DFT results

[RPBE] normal Hf-O bond near the interface of a-HfO₂ on a-InGa₃Zn₂O₈, 1.7 Å into the amorphous HfO2 from interface 1, total charge 0, reaction: Hf-O + H2 → Hf-H + H-O (remark: one path at one site in one model; not checked against measurements): energy change from the isolated neutral site and gaseous H₂ to the initial state = 0.86 eV, ETS − E(site⁰) − E(H₂, gas) = 2.14 eV, EFS − E(site⁰) − E(H₂, gas) = 1.47 eV
[DFT (r2SCAN)] an O vacancy near the interface of Al2O3 on Al0.25Ga0.75N(0001), 3.6 Å into the amorphous Al2O3 from interface 1, the Ga face, (0001), of Al0.25Ga0.75N against Al2O3, at a site bonded to 3 Al (remark: one site in one model; includes a wider rearrangement of the stack; not converged with the cell's size; a lower structure may be missing; the same calculation in HSE06 missed its lab check): defect effective U parameter centered on charge state +1 = 0.12 eV
[scalar-relativistic CCSD(T)] single gas-phase pair of neutral Ca and Cd atoms, lowest electronic state found, classical scattering by the repulsive part of the potential, by centre-of-mass energy (remark: not checked against measurements): momentum-transport cross section for collisions at 100 eV = 4.37 Å², momentum-transport cross section for collisions at 300 eV = 2.58 Å², momentum-transport cross section for collisions at 1000 eV = 1.38 Å², momentum-transport cross section for collisions at 3000 eV = 0.693 Å²
[a collision-limit estimate on PBE0-D3(BJ)] gas-phase reaction Rh(hfac)3 → Rh(hfac)2 + hfac, hfac: hexafluoroacetylacetonato (remark: not checked against measurements): log10 of an upper bound on the high-pressure rate constant in s⁻¹ at 200 °C = -10.0, log10 of an upper bound on the high-pressure rate constant in s⁻¹ at 300 °C = -4.3, log10 of an upper bound on the high-pressure rate constant in s⁻¹ at 400 °C = -0.3
[DFT (r2SCAN)] titanium disilicide [Fddd], Ti-site Mn at a (001) planar stacking fault (SF), with a shift of 1/4[110], axes b < a < c: μ(Mn) at the nearest site to the fault plane = 2.42 Bohr magnetons, magnetic moment of the manganese atom at a site remote from the fault plane = 2.40 Bohr magnetons
[DFT (r2SCAN)] amorphous ternary oxide containing indium and zinc in a mole ratio of 1 to 1, O atom (bonded to 3 In; 2.79 Å from the defect) at interstitial H (charge -1; as H on metal; nearest metals In at 1.8 Å, In at 2.0 Å, In at 2.9 Å, In at 2.9 Å and In at 3.0 Å) (remark: not checked against measurements; a learned potential made the glass; usually not the lowest form at this charge; without the cell's charged background, about 0.2 eV higher per unit of positive charge; with the core hole its sign may differ): initial-state O 1s core-level binding energy shift relative to the O average in the defect-free film = -0.60 eV, initial-state O 1s core-level binding energy shift relative to the same atom in the defect-free structure = -0.17 eV
[DFT (r2SCAN)] extra Cu atom in densified amorphous SiO₂, charge +2, mean over cells' lowest sites (remark: this method missed its lab check; the glass is a bond-switching model): nearest-neighbor distance of Cu = 1.96 Å
[ωB97M-V/SMD//B3LYP-D4 with no outer waters] monocation [Co(C₆H₅O₂)(H₂O)₄]⁺ in water solution, octahedral, quartet, ligand bound by 1 phenolic O and 1 phenolic OH, protonated at coordinated phenolic O; ligand, in any protonation state: catecholate: Wiberg bond order from Co to the ligand's phenolic O = 0.27, Wiberg bond order from Co to the ligand's phenolic OH = 0.12, Co–O(water) Wiberg bond order = 0.15
[DFT (r2SCAN)] substitutional Hf on an Ga site with added H near the amorphous HfO₂/amorphous InGaZnO₄ interface, 2.9 Å into the amorphous InGaZnO4 from interface 1 (remark: one site in one model; not checked against measurements): binding energy of H relative to a free H atom (positive if bound), Fermi level at the VBM of amorphous InGaZnO₄ = 4.43 eV, energy gain on capture of a free H atom (positive if bound), Fermi level at the centre of the a-InGaZnO₄ gap = 3.67 eV, E_bind of H (isolated-atom reference, positive = stable against loss of the atom), EF at the amorphous InGaZnO₄ CBM = 2.92 eV
[LAK + Boltzmann transport with a constant relaxation time] MoAl₅ [P6₃22], r2SCAN structure (remark: the same calculation in r2SCAN missed its lab check on Hall coefficients for a constant mean free path; a component's sign depends on the scattering that is assumed): ordinary Hall coefficient R0 at 295 K in a weak field parallel to a (negative for electron-like carriers) = -4.18 ×10⁻¹⁰ m³/C, initial slope dρ_H/dB of the ordinary Hall resistivity at 295 K for B ∥ c (negative if electron-like) = -1.77 ×10⁻¹⁰ m³/C, orientation-averaged normal Hall coefficient at 295 K (low field, negative for n-type conduction) = -3.38 ×10⁻¹⁰ m³/C
[DFT-PBEsol] wz-AlN:Zn,Ta with 16.7% Zn and 8.33% Ta as percentages of all cation sites, stress-free, one quasi-random Al36Zn8Ta4N48 cell, lowest unconstrained path found for polarization reversal in 48 formula units (remark: not checked against measurements): polarization reversal barrier = 78.6 meV per formula unit
[transition-state theory on rev-vdW-DF2//r2SCAN+rVV10] a-SiO₂ (4.1 OH/nm²), reaction Mo(CO)6 → Mo(CO)5* + CO at a full inhibitor layer of (dimethylamino)trimethylsilane (bound by SiMe3(NMe2) + H* → SiC3H9* + C2H7N; 2.8 per nm²), 1.45 nm² cell, gas at 10 Pa (remark: not checked against measurements; one patch of a glass that a learned potential made; the slab has a lower form; with estimated vibrations): activation energy of the reaction from the adsorbed state, from the local Arrhenius slope at 250 °C = 2.25 eV, log k (base 10, k in s⁻¹) for the surface reaction from the adsorbed state at 250 °C = -9.6, log10(k_rev/s⁻¹) at 250 °C = 7.0, log10 of the reactive uptake coefficient at 250 °C = -22.7